## SiO$_{2}$(101) (α-cristobalite, 4.9 NH$_{2}$/nm²), reaction N-H* + Si2Cl6 → N-Si(SiCl3)Cl2* + HCl (first ligand exchange; SiCl3 = trichlorosilyl), slab model with a 1.63 nm² lateral cell
HSE06-D3(BJ)//r2SCAN+rVV10 results
remark: r2SCAN+rVV10 missed its lab check on barriers; a higher saddle may lie on the way; the surface is metastable, as it has a lower form
barrier height referenced to the adsorbed state: 0.42 eV
ΔE$_{TS}$ with reactants at infinite separation as reference: -0.64 eV
E$_{a}$,rev (from adsorbed products): 0.27 eV
overall kinetic barrier for reaction and desorption (largest cumulative climb between any state and a later one): 0.68 eV

## I-terminated Si(100)-(2×1), one I per dimer atom, etch step (*Si)2(*SiI)SiI + I2(g) → (*Si)2SiI2 + *SiI2 (I2 breaking the Si-Si dimer bond), periodic surface cell, 1.18 nm² in area
HSE06-D3(BJ)//r2SCAN+rVV10 results
remark: r2SCAN+rVV10 missed its lab check on barriers; a lower path may exist; includes the strain of a crowded layer
E(TS) − E(adsorbed state): 2.92 eV
saddle-point energy relative to the separated reactants: 2.47 eV